First-principles data

When La on Zr's site next to a vacancy of O in ZrSiO4 [I41/amd] (charge 0, spin 1/2, about Cs symmetry) is calculated with HSE06 (remark: this charge is never the stable one), the total net spin on lanthanum atoms is 0.07 electrons, the total net spin on oxygen atoms is 0.31 electrons, the total net spin on silicon atoms is 0.55 electrons and the total net spin on zirconium atoms is 0.07 electrons.

When Os on Ti's site in rutile TiO2 [P42/mnm] (charge +1, spin 3/2, about D2h symmetry, nucleus: Ti with 6 O at 1.93 to 2.00 Å, 3.59 Å from the atom with the most spin, mean of 4 alike) is calculated with DD-PBE0 on HSE06 geometries (remark: hardly checked against measurements for such a metal), the ⁴⁷Ti Fermi contact term a_iso is -0.98 MHz and the dipolar hyperfine constant T for ⁴⁷Ti (A∥ = a_iso + 2T) is -0.21 MHz.

When an O atom (bonded to 3 In; to 3 In and 1 Zn without the defect; 2.74 Å from the defect) at an O vacancy holding one H (charge -1; as H on metal; the missing O was bonded to 3 In; nearest metals In at 1.8 Å, In at 2.2 Å, In at 2.2 Å, In at 2.9 Å and In at 3.6 Å) in In-Ga-Zn oxide (amorphous, 10:1:1 metal atomic ratio) is calculated with r2SCAN (remark: such values missed their lab check; a learned potential made the glass; it may ionize in a larger cell; metals trap two of the electrons, and in HSE06 such forms are almost never as stable as charge +1), the ¹⁷O quadrupole coupling C_Q (eQV_zz/h) is 3.10 MHz and the η_Q is 0.14.

We ran r2SCAN on Co diffusion along the coincidence interface of Cu(111) with Ta-terminated trigonal Ta2N(0001) (commensurate 13:9 interface supercell, rotated 13.9°, Ta2N strained -1.2%/-1.2%) (remark: this method missed its lab check; an idealized interface) and found that its ΔE_sub of Co relative to the most stable Co state there is 0.00 eV and its energy difference between the substitutional Co–vacancy pair on Cu sites and the most stable state of Co there is 0.21 eV.

We ran rev-vdW-DF2//r2SCAN+rVV10 on the reaction Zr(C2H5)3* + F* + C2H6(g) → Zr(C2H5)4* + HF(g) at a top Zr atom (originally bonded to 6 F) on amorphous-phase ZrF4 (cell area 1.39 nm²) (remark: not checked against measurements; one site of one small amorphous model) and found that its ligand-uptake reaction energy is 2.96 eV.

We ran r2SCAN on C_N-B_N in h-BN [P63/mmc, #194] (defect charge +3, lattice constants taken from experiment) (remark: such values missed their lab check) and found that its initial-state chemical shift of the nitrogen 1s binding energy for one atom 1.8 Å from the centre of the defect, referenced to the perfect lattice is 4.57 eV, its initial-state chemical shift of the nitrogen 1s binding energy for one atom 2.2 Å from the centre of the defect, referenced to the perfect lattice is 4.63 eV, its initial-state chemical shift of the nitrogen 1s binding energy for one atom 2.5 Å from the centre of the defect, referenced to the perfect lattice is 2.48 eV, its initial-state chemical shift of the nitrogen 1s binding energy for one atom 2.9 Å from the centre of the defect, referenced to the perfect lattice is 4.58 eV, its initial-state N 1s BE shift vs. pristine bulk (one atom at 3.1 Å from the defect center, lower-valued of 2 distinct environments there) is 2.42 eV and its initial-state chemical shift of the nitrogen 1s binding energy, referenced to the perfect lattice, for the atom with the higher value of 2 distinct kinds lying 3.1 Å from the centre of the defect is 2.80 eV.

We ran transition-state theory on ωB97M-V//r2SCAN+rVV10 with a CCSD(T) cluster correction on the ligand transfer F* + HBr → Br* + HF, which hands Br to a top Si atom (originally bonded to 3 O and 1 F) on a-SiO2 surface, F surface density 4.1 nm⁻² (cell area 1.45 nm²) (remark: r2SCAN+rVV10 missed its lab check on barriers; one patch of a glass that a learned potential made; the surface is metastable, as it has a lower form) and found that its log10 of the reaction rate per free site (s⁻¹) from the gas at 1 Torr and 150 °C is -20.2, its log10 of the reaction rate per free site (s⁻¹) from the gas at 1 Torr and 250 °C is -15.8, its log10 of the reaction rate per free site (s⁻¹) from the gas at 1 Torr and 350 °C is -12.9, its log10 of the rate constant (s⁻¹) from the adsorbed state at 150 °C is -14.8, its log10 of the rate constant (s⁻¹) from the adsorbed state at 250 °C is -9.8 and its log10 of the rate constant (s⁻¹) from the adsorbed state at 350 °C is -6.4.

We ran HSE06 ΔSCF on r2SCAN geometries on a Ga atom (with a share of the trapped electrons; neighbours O at 1.88, 1.88 and 1.94 Å; nearest metal In at 2.67 Å; 1.5 Å from the defect) at an O vacancy (charge 0; the missing O was bonded to 1 In and 2 Ga; nearest metals Ga at 1.5 Å, In at 1.6 Å, Ga at 2.6 Å, Ga at 3.3 Å and In at 3.4 Å) in amorphous InGaO_x (In/Ga = 1/1) (remark: not checked against measurements; a learned potential made the glass) and found that its Ga 2p binding energy relative to the average for gallium in the defect-free film is -0.19 eV.

We ran LAK on r2SCAN geometries on an O atom (bonded to 2 In and 2 Zn; 3.73 Å from the defect) at interstitial H (charge -1; as a hydroxyl; nearest metals Zn at 2.3 Å, Zn at 2.5 Å, In at 2.8 Å, Zn at 3.3 Å and In at 3.3 Å) in amorphous InZnO_x (In/Zn = 1/1) (remark: such values missed their lab check; a learned potential made the glass; it may ionize in a larger cell; metals trap two of the electrons, and in HSE06 such forms are almost never as stable as charge +1) and found that its ¹⁷O quadrupole coupling C_Q (eQV_zz/h) is -2.85 MHz.

When the ruthenium silicide RuSi [Pm-3m, #221] (sheared along [001] on the (110) plane with hydrostatic pressure held at 4 GPa, remaining stresses relaxed, stress and strain referenced to the hydrostatically compressed crystal) is calculated with r2SCAN, the shear stress based on instantaneous area at a shear strain γ of 1.4% is 1.17 GPa, the shear stress based on instantaneous area at a shear strain γ of 3.5% is 3.15 GPa, the shear stress based on instantaneous area at a shear strain γ of 7% is 6.89 GPa and the shear stress based on instantaneous area at a shear strain γ of 10.5% is 10.6 GPa.

When As impurity at the bcc-Mo Σ19(116)[1-10] STGB (areal solute density 1/0.61 nm⁻²) is calculated with r2SCAN (remark: this method missed its lab check), the segregation energy at the most stable site, relative to a substitutional site in bulk Mo (negative = favorable segregation) is -1.87 eV.

We ran r2SCAN+rVV10 on a shorted capacitor of polar (Pca21) Hf0.5Zr0.5O2 (111) between Rh(111) electrodes (6 cation planes thick, ordered alloy, fcc Rh strained to fit the film, abrupt single-domain model, polarization counted from cubic fluorite, with 1 O removed for each outermost cation at its top interface, polarized away from the top interface, at the interface that the polarization points toward) (remark: not checked against measurements) and found that its area-normalised count of contacts from film hafnium to electrode rhodium is 13.3 per nm², its length of the shortest contact between hafnium in the film and rhodium in the electrode is 2.88 Å and its ⟨d⟩ of Hf(film)–Rh(electrode) contacts is 3.22 Å.

When the reaction O-H* + SiH3(NiPr2) → O-SiH3* + HNiPr2 (first ligand exchange) on hydroxylated monoclinic HfO2(001) surface bearing 7.6 bridging OH per nm² (simulation cell of area 1.06 nm²) is calculated with RPBE//r2SCAN+rVV10 (remark: r2SCAN+rVV10 missed its lab check on barriers; other bonds change too), the largest minimum-to-saddle energy rise is 0.43 eV, the E(TS) − E(separated reactants) is 0.93 eV, the activation barrier for the reverse reaction, starting from the adsorbed products is 0.77 eV and the largest energy rise from any state to any later state along the reaction coordinate, including product desorption is 1.02 eV.

We ran HSE06 on r2SCAN geometries on an O atom (bonded to 3 In; 3.21 Å from the defect) at interstitial H (charge -1; as H on metal; nearest metals Ga at 1.6 Å, Ga at 2.9 Å, In at 2.9 Å, In at 3.0 Å and Ga at 3.2 Å) in amorphous In-Ga oxide (In:Ga = 3:1) (remark: such values missed their lab check; a learned potential made the glass; usually not the lowest form at this charge) and found that its ¹⁷O quadrupole coupling C_Q (eQV_zz/h) is 5.41 MHz.

When the gas-phase ion-pair formation e⁻ + LaCp2Br → LaCpBr⁺ + Cp⁻ + e⁻ is calculated with ωB97M-V//ωB97X-D3(BJ) (remark: not checked against measurements), the 0 K thermochemical limit for the reaction is 7.86 eV.

We ran DD-r2SCAN on Zn_Ga-Ga_Zn in indium gallium zinc oxide InGaZnO4 [P2/m, #10] (cation-ordered structure, total magnetic moment 1 μB for q = +1 and 0 μB for q = 0, metastable configuration at q = 0) (remark: such values missed their lab check) and found that its lattice relaxation energy in charge state +1, starting from the relaxed structure of charge state 0 is 0.84 eV, its Huang–Rhys factor for lattice relaxation after the charge-state change 0 → +1, evaluated in charge state +1 is 26, its energy of the effective phonon mode at charge +1, 1D configuration coordinate for the +1/0 transition is 26 meV, its lattice relaxation energy in charge state 0, starting from the relaxed structure of charge state +1 is 1.23 eV, its Huang–Rhys factor for lattice relaxation after the charge-state change +1 → 0, evaluated in charge state 0 is 35 and its energy of the effective phonon mode at charge 0, 1D configuration coordinate for the +1/0 transition is 31 meV.

When an O atom (bonded to H and C; donating an H bond to O) of intact adsorbed acetic acid on hydroxylated hexagonal La2O3(0001) (10.0 OH/nm²) (0.83 nm⁻² coverage) is calculated with r2SCAN ΔSCF on r2SCAN+rVV10 geometries (remark: not checked against measurements; one of several forms of this termination; the surface is metastable, as it has a lower form; at best metastable, as a reacted form is lower; a bond of the surface opens; a little less sure, as it converged slowly), the ΔBE(O 1s) vs. O bonded to H and C in AcOH(g) is -4.50 eV and the final-state contribution to the O 1s core-level shift vs. gas-phase AcOH O bonded to H and C is -1.69 eV.

When Ag_C in 3C-SiC (in the q = +3 charge state) is calculated with r2SCAN + T-matrix (remark: not checked against measurements; the defect's scattering is probably a little low; a charged defect's resonance can depend on the cell's size), the lowest phonon scattering resonance frequency (sharp or broad) from phase-shift analysis is 2.2 THz.

We ran harmonic transition-state theory on RPBE//rev-vdW-DF2 on the step in which adsorbed Ru(CO)5 and adsorbed O react to give adsorbed Ru(CO)4 and adsorbed CO2 on Ru(0001) (remark: a ligand is bound by another atom than usual; the barrier may be far too high, as the path may not begin at the reactant's lowest pose; the path's real top is probably higher; only an estimate, as no saddle converged) and found that its 200 °C forward rate constant per site at unit coverages, log10(k/s⁻¹) is -1.4, its 300 °C forward rate constant per site at unit coverages, log10(k/s⁻¹) is 0.9, its 400 °C forward rate constant per site at unit coverages, log10(k/s⁻¹) is 2.6 and its log10 of the reverse rate coefficient in s⁻¹ per surface site at 300 °C, for unit coverages of the reacting species is 10.3.

We ran DD-r2SCAN on N on As's site next to a vacancy of As in zinc-blende GaAs [F-43m] (net spin 0 μB at charge +1 and 1 μB at charge 0) (remark: one charge is never the lowest (negative U); such values missed their lab check) and found that its vertical PL energy, conduction band electron captured by the defect at q = +1 is 0.07 eV, its vertical optical ionization energy, electron to the conduction band, initial charge state 0 is 1.09 eV, its classical (Franck-Condon) emission energy for radiative hole capture at charge 0 is 0.26 eV and its vertical photoionisation energy for hole release from charge state +1 is 1.28 eV.

When the reaction Al(dmap)I* → AlI* + dmap* on Al-terminated NiAl(100) (dmap: 1-dimethylamino-2-propoxide) is calculated with harmonic transition-state theory on optB88-vdW//rev-vdW-DF2 (remark: the same calculation in rev-vdW-DF2 missed its lab check on barriers; the barrier may be far too high, as the path may not begin at the reactant's lowest pose; DFT didn't follow the whole path), the log10 of the forward rate constant in s⁻¹ at 200 °C is 5.4, the log10 of the forward rate constant in s⁻¹ at 300 °C is 6.6, the log10 of the forward rate constant in s⁻¹ at 400 °C is 7.5 and the log10 of the reverse rate coefficient in s⁻¹ per surface site at 300 °C, for unit coverages of the reacting species is 5.1.

When an O atom (bonded to 2 In and 1 Ga; 3.28 Å from the defect) at interstitial H (charge -1; as a hydroxyl; nearest metals Ga at 2.3 Å, Ga at 2.3 Å, Ga at 2.7 Å, In at 2.8 Å and In at 2.9 Å) in In-Ga-Zn oxide (amorphous, 2:3:1 metal atomic ratio) is calculated with HSE06 on r2SCAN geometries (remark: such values missed their lab check; a learned potential made the glass; metals trap two of the electrons, and in HSE06 such forms are almost never as stable as charge +1), the ¹⁷O quadrupole coupling C_Q (eQV_zz/h) is 5.55 MHz.

We ran ωB97M-V/C-PCM//B3LYP-D4 with no outer waters on the formation of [Fe(C8H4O4)(H2O)4]⁺ from [Fe(H2O)6]³⁺ and C8H4O4²⁻ in aqueous solution with release of 2 H2O (ligand, in any protonation state: phthalate) (remark: the same calculation in ωB97M-V/SMD missed its lab check) and found that its log10 of the stability constant at 25 °C is 38.5.

We ran RPBE on the zirconium oxide ZrO2 [P21/c, #14] (shear along [00-1] on (110) with the remaining stresses relaxed, baddeleyite cell with a < b < c and β = 99°) and found that its shear stress based on instantaneous area at a shear strain γ of 1.4% is 0.87 GPa, its shear stress based on instantaneous area at a shear strain γ of 3.5% is 2.11 GPa, its shear stress based on instantaneous area at a shear strain γ of 5.2% is 2.98 GPa, its shear stress based on instantaneous area at a shear strain γ of 6.1% is 3.31 GPa, its shear stress based on instantaneous area at a shear strain γ of 7% is 3.51 GPa and its shear stress based on instantaneous area at a shear strain γ of 7.9% is 3.39 GPa.

When the Ti_Al + O_i defect complex in Al [Fm-3m, #225] (separated by 4.33 Å, 1 host atom adjacent to both, 4 Al around O, 108-site supercell) is calculated with PBEsol on rescaled r2SCAN geometries (remark: not checked against measurements; the interaction reaches far, so further shells and periodic images may matter), the E_bind (> 0 attractive, < 0 repulsive) is 0.093 eV.

We ran r2SCAN+rVV10 on wurtzite Al0.67Sc0.33N with Mg on 2.08% of the cation sites and Si on 2.08% of the cation sites (stress-free, one quasi-random Al30Sc16SiMgN48 cell, uniform polarization reversal through the layered hexagonal structure) (remark: not checked against measurements) and found that its ferroelectric switching energy barrier is 83.8 meV per formula unit, its energy difference between the reversed and initial states at fixed dopant positions is 6.1 meV per formula unit and its switched charge density along c divided by two (P_s) is 111.0 μC/cm2.

When substitutional Cl at the O site in a-InGaZnO with In:Ga:Zn = 1:3:6 (O site, originally CN = 3 with r(O–Ga) = 1.82, 1.83 Å and r(O–Zn) = 1.98 Å) is calculated with HSE06 (remark: a learned potential made the glass; not checked against measurements; one site in one model; one of its charges may have a lower form; the ion has left its site, so it's more like an interstitial near a neutral vacancy; includes a lasting rearrangement of the glass), the E_c − ε(+1/−1) is -0.04 eV.

When N_O-Ga_In in bixbyite In2O3 (lowest-energy configuration for each charge state) is calculated with DD-r2SCAN (remark: not checked against measurements), the minimum principal component of the elastic dipole tensor, charge state -1, Fermi level at the valence band maximum (positive for expansion) is -6.7 eV, the middle of the three eigenvalues of the elastic dipole P, charge state q = -1, Fermi level pinned at the VBM, P > 0 for expansion is -5.9 eV and the maximum eigenvalue of the elastic dipole tensor P_ij for q = -1 and E_F = E_VBM (positive = expansive) is -4.4 eV.

We ran TASK on r2SCAN geometries on F_O-doped TiO2 anatase (I41/amd) at 3.12% O-site occupancy (1.8×10^21 cm^-3) (periodic neutral impurities, r2SCAN lattice of the undoped host, spin-orbit coupling neglected) (remark: not checked against measurements) and found that its height of the Fermi level above the conduction band bottom for rigid-band doping of the pure crystal to the same free-electron density is 0.431 eV and its g(E_F) of the undoped host in the rigid-band model at equal electron concentration is 8.7e+21 per eV per cm³.

We ran r2SCAN+rVV10 on a surface O atom (bonded to 3 Cu, and to Ga of the adsorbate; 0.4 Å below the adsorbate-free surface's top heavy atom) beside reacted GaEt3 (split into C4H10Ga (on O) and C2H5CuO (with CuO from the slab, with no bond to the surface)) on Cu2O(111) (clean surface) (0.81 nm⁻² coverage) (remark: another termination may be more stable; the surface is metastable, as it has a lower form; includes a rearrangement of the slab; other products may be lower) and found that its smallest bonded O–Cu distance is 1.83 Å, its maximum bond distance r_max(O–Cu) is 1.88 Å and its length of the O-Ga bond to the adsorbed species is 1.98 Å.

We ran LAK + defect scattering theory on v_Ru-C_i in RuAl intermetallic [Pm-3m, #221] (remark: not checked against measurements) and found that its dρ_0/dc (c → 0) is 9.85 μΩ cm per at.%.

We ran rev-vdW-DF2 on Sb in place of one Mo atom 1.2 Å below the Si-terminated hexagonal MoSi2(10-11) surface (Sb relaxes off the site) (remark: metastable, as the impurity lies lower away from the site) and found that its z(Sb) − z(top atoms of clean surface) is 0.61 Å, its off-center displacement of Sb is 2.00 Å, its Sb–Si NN distance is 2.65 Å, its Sb–Mo NN distance is 3.21 Å, its QTAIM charge of Sb is 0.02 e and its maximum relaxation distance of any host atom is 0.50 Å.